[PBEsol on HSE06 geometries] HfO₂ in Pca2₁, No. 29, fluorine–silicon complex (F_O–Si_Hf), charge 0, spin 1/2, on the O site with 3 Hf at a mean 2.10 Å, about C1 symmetry, nucleus: O with 1 Si at 1.70 Å and 2 Hf at 2.10 to 2.23 Å, 1.7 Å from the atom with the most spin (remark: this charge is never the stable one; the electron may be partly the host's own): ¹⁷O Fermi contact term = -40.4 MHz, ¹⁷O anisotropic HFCC A_aniso (A∥ = A_iso + 2A_aniso) = -5.81 MHz, ¹⁷O NQCC = -3.01 MHz, spin density integrated over the atom's Voronoi cell = 0.040 electrons
[DD-PBE0 on HSE06 geometries] α-Al₂O₃, hafnium–oxygen complex (Hf_Al–Oᵢ), charge +2, spin 1/2, about C1 symmetry, nucleus: O with 4 Al at 1.88 to 2.08 Å and 1 O at 2.16 Å, 2.16 Å from the atom with the most spin: ¹⁷O Fermi contact term = -44.3 MHz, ¹⁷O anisotropic HFCC A_aniso (A∥ = A_iso + 2A_aniso) = -41.1 MHz, ¹⁷O NQCC = -1.81 MHz, spin density integrated over the atom's Voronoi cell = 0.237 electrons
[PBEsol on HSE06 geometries] monoclinic ZrO₂ in P2₁/c, No. 14, calcium-on-zirconium substitution (Ca_Zr), charge -1, spin 1/2, about C1 symmetry, nucleus: O with 3 Zr at 2.05 to 2.22 Å, 2.68 Å from the atom with the most spin (remark: this charge is never the stable one): ¹⁷O Fermi contact term = -7.80 MHz, ¹⁷O anisotropic HFCC A_aniso (A∥ = A_iso + 2A_aniso) = -13.7 MHz, ¹⁷O NQCC = -1.70 MHz, spin density integrated over the atom's Voronoi cell = 0.088 electrons
[HSE] ordered Hf₀.₅Zr₀.₅O₂ in Pc, No. 7, silicon–tungsten complex (Si_Hf–W_Hf), polar orthorhombic phase, Hf and Zr in alternate (001) planes, charge 0, spin 1, about C1 symmetry, nucleus: O with 1 W at 1.97 Å and 2 Zr at 2.01 to 2.11 Å, 1.97 Å from the atom with the most spin: ¹⁷O Fermi contact term = 2.07 MHz, ¹⁷O anisotropic HFCC A_aniso (A∥ = A_iso + 2A_aniso) = -2.89 MHz, ¹⁷O NQCC = -2.48 MHz, asymmetry of the EFG tensor = 0.75, spin density integrated over the atom's Voronoi cell = 0.071 electrons, PAW-sphere s spin population of the atom = -0.001 electrons